Calculated properties

| crystal | theory | remark | defect segregation energy with respect to bulk NiAl (negative = bound) [eV] |
|---|---|---|---|
| diffusion of the pair of substitutional Ag and a vacancy on Ni sites along the Σ3 (111)[1-10] symmetric tilt grain boundary in CsCl-type NiAl | DFT-PBEsol | not checked against measurements | -0.87 |